DFT results

PW91 run on trigonal InGaP2 (space group P3m1, #156), neutral antisite Ga on the In sublattice (Ga(In)) (site 3 of 3), 36-atom cell, from the pure elements (remark: doubtful: it includes the strain energy of another functional's geometry) finished: formation energy = -0.4 eV
PBE run on orthorhombic ZrTiSi2 (space group Pmn2_1, #31), (100) surface, 5.6 Å film finished: density of states within about 0.2 eV of the Fermi level = 0.540 states/eV per atom
PET-OMAD-S+D3(BJ) (machine-learned potential) run on BiSbTe3 (space group P2/m) finished: bulk modulus = 45 GPa
PBE0@PBE run on alpha-cristobalite germanium dioxide (space group P4_12_12, #92), (100) surface, 5.0 Å film finished: calculated smallest direct gap = 6.297 eV [expt.: bulk GeO2 (rutile, P42/mnm): band gap 4.68 eV]
PBE run on orthorhombic Cr3B4 (space group Immm, #71), (100) surface, 4.4 Å film (remark: doubtful) finished: density of states within about 0.2 eV of the Fermi level = 0.819 states/eV per atom
PBE run on HfMoNi2Si8 (space group P2/m) finished: volume = 15 Å³ per atom
PBE run on triclinic Pb5SnS4Se2 (space group P-1, #2), neutral antisite Sn on the Se sublattice (Sn(Se)), 24-atom cell, from the pure elements finished: formation energy = 2.5 eV
r2SCAN+rVV10 run on NbSnS2Se2 (space group Cm), sheet, 1 layer finished: density of states within about 0.2 eV of the Fermi level = 0.419 states/eV per atom
PBE run on NaCl-type tin selenide finished: lattice constant a = 6.066 Å [expt.: a = 6.02 Å (halite, 298 K)]
PBE run on monoclinic Pt4Tl2Bi3I3 (space group Cm, #8), two-dimensional (2D) nanosheet, 2 layers finished: calculated band gap = 0.7 eV
PBE+D3(BJ) run on Ga2TeSe (space group P3m1), sheet, 2 layers (remark: doubtful) finished: ionization potential = 5.4 eV
PBEsol run on orthorhombic lithium magnesium nitride, (001) surface, 12.5 Å film finished: mean distance to the nearest neighbour = 2.028 Å, distance between the film's outermost nuclei = 11.83 Å, shortest distance between two atoms = 1.826 Å